DFT results

r²SCAN predicts that Zr3PdZn2 (P4/mmm) has a formation energy per atom of -0.40 eV per atom.